Simulation summary

a bilayer of α-In2Se3-type In2Te3 (fourfold side down) on α-In2Se3-type In2Te3 (fourfold side up) sliding from AcBbA BcCaB to AcBbA CaAbC stacking, sites lettered from the bottom, anions in capitals
functional: LDA
remark: not checked against measurements; a layer's own planes slip at some shifts, so it may keep its form only by symmetry; a change to the β form may be easier than sliding
sliding barrier ΔE: 29.08 meV per unit cell
energy barrier per unit area for interlayer sliding: 1.847 meV/Å²

parallel-stacked MoSi2N4 bilayer on the sliding path from AbBcBbA BcCaCcB to AbBcBbA CaAbAaC stacking, under 4 GPa of vertical compressive stress, atomic planes lettered upward, capitals mark anions
functional: rev-vdW-DF2
remark: not checked against measurements; this method probably binds layers somewhat too strongly
sliding barrier ΔE: 25.17 meV per unit cell
energy barrier per unit area for interlayer sliding: 3.447 meV/Å²

antiparallel bilayer of H-WTe2 on PtS2 sliding from AbC AcA to AbC BaB stacking, site letters run upward, cations lowercase and anions uppercase, layers constrained to equal in-plane lattice constants
functional: r²SCAN+rVV10
remark: not checked against measurements
sliding barrier (out of AbC AcA stacking): 31.39 meV per unit cell
sliding barrier per area (out of AbC AcA stacking): 2.903 meV/Å²
activation energy for interlayer sliding from AbC BaB stacking: 12.80 meV per unit cell
peak interlayer shear stress (out of AbC AcA stacking): 664 MPa

parallel bilayer of CdI2-type ZnBr2 on ZrSe2 sliding from AbC AbC to AbC BcA stacking, site letters run upward, cations lowercase and anions uppercase, layers constrained to equal in-plane lattice constants
functional: r²SCAN+rVV10
remark: not checked against measurements; rough, as the fitted sliding curve is poor
sliding barrier out of AbC AbC stacking: 17.71 meV per unit cell
sliding barrier per area out of AbC AbC stacking: 1.443 meV/Å²
sliding activation energy out of AbC BcA stacking: 7.90 meV per unit cell

antiparallel bilayer of GaSe-type AlSe on HfSe2 sliding from AbC AccA to AbC BaaB stacking, site letters run upward, cations lowercase and anions uppercase, layers constrained to equal in-plane lattice constants
functional: r²SCAN+rVV10
remark: not checked against measurements
sliding barrier height leaving AbC AccA stacking: 18.90 meV per unit cell
ΔE/A for sliding out of AbC AccA stacking: 1.556 meV/Å²
energy barrier to sliding out of AbC BaaB stacking: 7.46 meV per unit cell
peak interlayer shear stress out of AbC AccA stacking: 320 MPa